{"compound": "orthorhombic ScNbB₂", "space_group": "No. 38", "method": "LDA", "near-Fermi-level density of states (DOS, window half-width ≈ 0.2 eV) [states/eV per atom]": 0.665, "⟨vF⟩ [10⁵ m/s]": 3.175}
{"compound": "tetragonal BeZnSi₂P₄", "space_group": "No. 82", "method": "PBEsol", "remark": "doubtful", "electron effective mass [m_e]": 0.31}
{"compound": "Sc3Al2N5", "space_group": "R-3m", "system": "+1% biaxial strain in the (0001) plane", "method": "r²SCAN-L", "elastic strain energy [meV per atom]": 2.971, "avg. in-plane stress (+ = tension) [GPa]": 5.344}
{"compound": "LiSeAsS", "space_group": "Pm", "method": "rev-vdW-DF2", "V/N [Å3/atom]": 21}